Computed values

Formula, Symmetry, System, Method, Result
2H-MoTe2, P6_3/mmc, uniaxially strained by +0.5% along [11-20], PBEsol on HSE06 bands+SOC, electron mobility parallel to the applied stress at 300 K 133.4 cm2/V·s; electron mobility μ_e at 300 K averaged over directions normal to the stress axis 146.7 cm2/V·s; directionally averaged hole mobility at 300 K 82.96 cm2/V·s; hole mobility parallel to the applied stress at 300 K 102.8 cm2/V·s; average μ_h normal to the stress axis at 300 K 73.04 cm2/V·s
tetragonal In2ScYN4, P4mm, uniaxially strained by -1% along [001], PBEsol on HSE06 bands+SOC, electron mobility parallel to the applied stress at 300 K 0.001 cm2/V·s; directionally averaged hole mobility at 300 K 68.97 cm2/V·s; average μ_h normal to the stress axis at 300 K 47.30 cm2/V·s